First-principles data

With PET-OMAD-S (machine-learned potential), we obtain for Ga2AlP2As (Imm2) (biaxial ε∥ = +2%, (010) plane) a lattice thermal conductivity at room temperature, averaged over x, y and z of 29.24 W/m·K and a mean κ_lat of the monoisotopic crystal at room temperature of 29.80 W/m·K.
With LDA, we obtain for Zr2Ga (I4/mcm) an electronic DOS in a window of about ±0.2 eV centered on the Fermi energy of 0.916 states/eV per atom.